formula & symmetry & case & functional & remark & result \\
\hline
MnFeNiGa & F-43m & Hg substituting for Ga, 1 in 8 & r2SCAN meta-GGA & doubtful & average DOS within approximately ±0.4 eV of the Fermi level 0.684 states/eV per atom; electron spin polarization in an energy window around EF -19.46 %; total spin moment ms of the cell 43.11 μ_B \\
orthorhombic Sr2Au4AgZn3 & C222 & - & HSE06 hybrid DFT & - & average DOS within approximately ±0.4 eV of the Fermi level 0.328 states/eV per atom \\
CaTaNi6 & P4/mmm & - & r2SCAN meta-GGA & - & average DOS within approximately ±0.4 eV of the Fermi level 0.817 states/eV per atom \\
BaYMnS4 & P21/m & Ca substituting for Ba, 1 in 4 & GGA-PBEsol & - & average DOS within approximately ±0.4 eV of the Fermi level 0.265 states/eV per atom; electron spin polarization in an energy window around EF 92.07 %; total spin moment ms of the cell 16 μ_B; maximum local spin moment 3.179 μ_B \\
orthorhombic Sc2ZrNiCu2Ga3 & Amm2 & - & DFT-LDA & - & average DOS within approximately ±0.4 eV of the Fermi level 0.555 states/eV per atom \\
WAl12 & Im-3 & Sn substituting for Al, 1 in 24 & r2SCAN meta-GGA & - & average DOS within approximately ±0.4 eV of the Fermi level 0.293 states/eV per atom \\
Zr4InC2S & P-6m2 & neutral S vacancy, 32-atom cell & HSE06 hybrid DFT & - & average DOS within approximately ±0.4 eV of the Fermi level 0.226 states/eV per atom \\
rhombohedral Y2CuSe & R-3m & - & HSE06 hybrid DFT & - & average DOS within approximately ±0.4 eV of the Fermi level 0.591 states/eV per atom \\
A15 Mo3Sn & Pm-3n & - & HSE06 hybrid DFT & - & average DOS within approximately ±0.4 eV of the Fermi level 0.473 states/eV per atom \\
orthorhombic Si5C & Cmc21 & Ge(C) defect, substitution level 1/6 & r2SCAN meta-GGA & - & average DOS within approximately ±0.4 eV of the Fermi level 0.046 states/eV per atom \\
tetragonal Ta4Mo3 & I4/mmm & Hf(Ta) defect (14-fold site), substitution level 1/20 & r2SCAN meta-GGA & - & average DOS within approximately ±0.4 eV of the Fermi level 0.899 states/eV per atom \\
tetragonal TaRu5Al4 & P4/mmm & Mn(Ru) defect (next to 4 Al, 6 Ru and 4 Ta), substitution level 1/20 & GGA-PBEsol & - & average DOS within approximately ±0.4 eV of the Fermi level 0.607 states/eV per atom \\
La2PTe & R-3m & neutral H interstitial, 28-atom cell & r²SCAN+SOC & - & average DOS within approximately ±0.4 eV of the Fermi level 0.371 states/eV per atom \\
trigonal CV2 & P-3m1 & Sn(V) defect, substitution level 1/18 & vdW-DF3-opt1 & - & average DOS within approximately ±0.4 eV of the Fermi level 0.585 states/eV per atom \\
tetragonal Nb3WRh4Ni8 & I4/mmm & - & WC & - & average DOS within approximately ±0.4 eV of the Fermi level 0.835 states/eV per atom \\
Pt2B & P63/mmc & Mg substituting for Pt, 1 in 16 & LAK & - & average DOS within approximately ±0.4 eV of the Fermi level 0.381 states/eV per atom \\
monoclinic TaTi2SnS8 & C2/m & neutral V(S) defect (site 3 of 4), supercell of 24 atoms & r²SCAN+D3(BJ) & - & average DOS within approximately ±0.4 eV of the Fermi level 0.368 states/eV per atom \\
tetragonal La438 & I4/mmm & - & GGA-PBEsol & - & average DOS within approximately ±0.4 eV of the Fermi level 0.305 states/eV per atom; electron spin polarization in an energy window around EF -15.20 %; maximum local spin moment 0.286 μ_B \\
monoclinic YCu2O4 & C2/c & Cl(O) defect, substitution level 1/16 & HSE06 hybrid DFT & doubtful: the cell isn't fully relaxed & average DOS within approximately ±0.4 eV of the Fermi level 0.000 states/eV per atom; total spin moment ms of the cell 5 μ_B; maximum local spin moment 0.711 μ_B \\
tetragonal Fe2RhAu & P4/mmm & - & HSE06 hybrid DFT & doubtful: the cells may be in different spin or electronic states, so their differences needn't come from the stated change & average DOS within approximately ±0.4 eV of the Fermi level 0.422 states/eV per atom; electron spin polarization in an energy window around EF -60.54 %; maximum local spin moment 3.493 μ_B \\
monoclinic Mo3VTe2Se6 & Pm & - & r2SCAN meta-GGA & - & average DOS within approximately ±0.4 eV of the Fermi level 0.404 states/eV per atom \\
tetragonal RuCoNiAl & I-4m2 & neutral Ni(Ru) defect, supercell of 32 atoms & GGA-PBEsol & - & average DOS within approximately ±0.4 eV of the Fermi level 1.176 states/eV per atom; electron spin polarization in an energy window around EF -24.41 %; total spin moment ms of the cell 18.49 μ_B; maximum local spin moment 1.409 μ_B \\
tetragonal Pd2AgSn & P4/mmm & neutral V(Ag) defect, supercell of 32 atoms & HSEsol & - & average DOS within approximately ±0.4 eV of the Fermi level 0.371 states/eV per atom \\
HfTi5C3 & C2/m & neutral C vacancy (site 2 of 4), 36-atom cell & mBEEF & - & average DOS within approximately ±0.4 eV of the Fermi level 0.714 states/eV per atom \\
orthorhombic lead(IV) oxide & Pnma & Re(Pb) defect, substitution level 1/8 & GGA-PBEsol & - & average DOS within approximately ±0.4 eV of the Fermi level 0.109 states/eV per atom \\
PdAu12Ag3 & P4/mmm & neutral Au vacancy (site 5 of 5), 32-atom cell & GGA-PBEsol & - & average DOS within approximately ±0.4 eV of the Fermi level 0.312 states/eV per atom \\
rhombohedral Ca2RhAl3 & R-3m & neutral V(Rh) defect, supercell of 24 atoms & GGA-PBEsol & - & average DOS within approximately ±0.4 eV of the Fermi level 0.535 states/eV per atom \\
SrPtNiGa2 & Cmme & Cu substituting for Ni, 1 in 6 & r2SCAN meta-GGA & - & average DOS within approximately ±0.4 eV of the Fermi level 0.489 states/eV per atom \\
orthorhombic La2Au4ZnGa3 & C222 & Zr(La) defect, substitution level 1/6 & r²SCAN+SOC & - & average DOS within approximately ±0.4 eV of the Fermi level 0.508 states/eV per atom \\
tetragonal Co4Cu3NiP4 & I-42m & - & r2SCAN meta-GGA & - & average DOS within approximately ±0.4 eV of the Fermi level 0.487 states/eV per atom; alloy formation enthalpy from the P4/nmm parent compounds CoNiP and CoCuP 3.139 meV/atom \\
Zr2Ti2CuAg & Pm & - & GGA-PBEsol & - & average DOS within approximately ±0.4 eV of the Fermi level 0.842 states/eV per atom; alloy formation enthalpy from the I4mm parent compounds ZrTiAg and ZrTiCu 22.25 meV/atom \\
tetragonal ZrNi2Si2 & I4/mmm & vanadium atom occupying a silicon lattice site, substitution level 1/10 & GGA-PBEsol & - & average DOS within approximately ±0.4 eV of the Fermi level 0.648 states/eV per atom \\